Calculated properties

Crystal  Space group  System  Theory  Remark  Result
Hf2NbTi2C5  R-3m  V substituting for Ti, 1 in 8  r²SCAN  -  DOS within ~0.4 eV of E<sub>F</sub> 0.231 states/eV per atom
TiTaAl4  Cmcm  -  WC  -  DOS within ~0.4 eV of E<sub>F</sub> 0.451 states/eV per atom
Sr3Ir4Sn4  I-42m  neutral Sn vacancy, 33-atom cell  HSE  -  DOS within ~0.4 eV of E<sub>F</sub> 0.429 states/eV per atom
IrV<sub>3</sub>Zr<sub>2</sub>  #194  neutral vanadium-on-Ir antisite defect, 36-atom simulation cell  r²SCAN  -  DOS within ~0.4 eV of E<sub>F</sub> 1.072 states/eV per atom
NdRhSi<sub>3</sub>  #107  -  TASK  doubtful: the cells may be in different spin or electronic states, so their differences needn't come from the stated change  DOS within ~0.4 eV of E<sub>F</sub> 0.915 states/eV per atom; spin polarization near the Fermi level 71.95 %; maximum site-projected spin moment 3.093 Bohr magnetons
Ba2TiNbO6  Fm-3m  -  HSE  doubtful  DOS within ~0.4 eV of E<sub>F</sub> 0.178 states/eV per atom
CdLaPd  #157  -  r²SCAN  -  DOS within ~0.4 eV of E<sub>F</sub> 0.685 states/eV per atom
Hf5In3  Cmmm  neutral Hf vacancy (site 3 of 3), 32-atom cell  r²SCAN  -  DOS within ~0.4 eV of E<sub>F</sub> 0.791 states/eV per atom
BaBiO<sub>6</sub>Pt  #149  N<sub>O</sub>, 1 in every 18 substituted  r2SCAN+SOC  -  DOS within ~0.4 eV of E<sub>F</sub> 0.387 states/eV per atom
AlTi  #156  -  r2SCAN-L  -  DOS within ~0.4 eV of E<sub>F</sub> 0.875 states/eV per atom
Mo<sub>2</sub>P<sub>3</sub>  #187  V<sub>Mo</sub><sup>0</sup>, 35-atom simulation cell  GGA-PBEsol  -  DOS within ~0.4 eV of E<sub>F</sub> 0.298 states/eV per atom
Zr8Ge2C3N3  P-3m1  neutral Ge-on-N antisite (site 2 of 2), 48-atom cell  HSE  -  DOS within ~0.4 eV of E<sub>F</sub> 0.253 states/eV per atom
AgAlCu<sub>2</sub>Ni<sub>12</sub>  #2  -  r2SCAN+rVV10  -  DOS within ~0.4 eV of E<sub>F</sub> 0.944 states/eV per atom; spin polarization near the Fermi level -62.47 %; maximum site-projected spin moment 0.698 Bohr magnetons
VNbCSn  P-3m1  Zr substituting for V, 1 in 8  vdW-DF2  -  DOS within ~0.4 eV of E<sub>F</sub> 0.617 states/eV per atom
Y3WO7  C2221  S substituting for O (site 2 of 5), 1 in 28  BEEF-vdW  -  DOS within ~0.4 eV of E<sub>F</sub> 0.069 states/eV per atom
delta3-MoN  -  -  DFT-LDA  -  DOS within ~0.4 eV of E<sub>F</sub> 0.392 states/eV per atom
rhombohedral CuLaO<sub>3</sub>  -  Cd<sub>Cu</sub>, Cd doping level: 12.5%  r²SCAN  -  DOS within ~0.4 eV of E<sub>F</sub> 0.237 states/eV per atom
CrHf<sub>2</sub>N<sub>3</sub>  #164  Al<sub>Cr</sub>, 1 in every 8 substituted  r²SCAN  -  DOS within ~0.4 eV of E<sub>F</sub> 0.273 states/eV per atom; spin polarization near the Fermi level -21.71 %; net μ<sub>spin</sub> per cell 14.17 Bohr magnetons; maximum site-projected spin moment 2.186 Bohr magnetons
Al<sub>6</sub>CoFe<sub>5</sub>  #65  -  r2SCAN+rVV10  -  DOS within ~0.4 eV of E<sub>F</sub> 0.548 states/eV per atom; spin polarization near the Fermi level -25.63 %; maximum site-projected spin moment 2.301 Bohr magnetons
HfN<sub>7</sub>Ti<sub>4</sub>Zr<sub>2</sub>  #160  -  LAK  -  DOS within ~0.4 eV of E<sub>F</sub> 0.378 states/eV per atom
Ga<sub>2</sub>IrTi<sub>5</sub>  #139  Al<sub>Ga</sub>, Al doping level: 25%  BEEF-vdW  -  DOS within ~0.4 eV of E<sub>F</sub> 0.877 states/eV per atom
Sn<sub>3</sub>Sr<sub>2</sub>Zn<sub>5</sub>  #99  -  r2SCAN+D3(BJ)  -  DOS within ~0.4 eV of E<sub>F</sub> 0.247 states/eV per atom
B<sub>8</sub>OsPu<sub>2</sub>Ru  #38  -  AM05  not the ground state  DOS within ~0.4 eV of E<sub>F</sub> 0.893 states/eV per atom; spin polarization near the Fermi level 70.13 %; maximum site-projected spin moment 4.467 Bohr magnetons
LaPd4Ag2  I4/mmm  In substituting for Ag, 1 in 8  HSE  -  DOS within ~0.4 eV of E<sub>F</sub> 0.286 states/eV per atom